Computed values

PBEsol ΔSCF on r2SCAN+rVV10 geometries predicts that a surface Al atom (bonded to 3 N, and to F of the adsorbate; level with the adsorbate-free surface's top heavy atom; one of 4 alike) beside reacted MoF6 (split into F4Mo (on Al and N) and 2 × F (on Al)) on bare AlN(10-10) (coverage 1.08 per nm²) (remark: its lab check passed, but had no case like this; other products may be lower) has an Al 2p3/2 CLS relative to the substrate component of 0.54 eV.
HSE06 ΔSCF on r2SCAN+rVV10 geometries predicts that a surface Al atom (bonded to 4 O, and to O of the adsorbate; 1.8 Å below the adsorbate-free surface's top heavy atom) beside intact adsorbed Hf(OiPr)4 on amorphous Al2O3 with 7.2 OH per nm² (coverage 0.45 per nm²) (remark: its lab check passed, but had no case like this; one small patch, and a learned potential made the glass; the surface is metastable, as it has a lower form) has an Al 2p3/2 CLS relative to the substrate component of 0.32 eV.